Simulation summary

- bare ruthenium(0001), reaction Ru(dmbd)(CO)3 → Ru(dmbd)(CO)2* + CO* (Ru(dmbd)(CO)3 = tricarbonyl(2,3-dimethylbutadiene)ruthenium) at a full inhibitor layer of butanal (bound by butanal → C4H7O* + ½ H2; 3.8 per nm²), less one molecule per cell,, 1.57 nm² cell: optB88-vdW//r2SCAN+rVV10 (remark: not checked against measurements; the inhibitors move aside, over an unknown barrier) reaction energy (from the separated reactants to the adsorbed products) -2.53 eV
- breakdown of Mo(PF2)2(PF3)3 already adsorbed on molybdenum (110) into Mo(PF2)2(PF3)2* and PF3*: RPBE//rev-vdW-DF2 (remark: this method puts whole depositions too far uphill; a bond is so stretched that an adsorbate may be little more than its pieces) reaction energy (each species adsorbed separately) -0.96 eV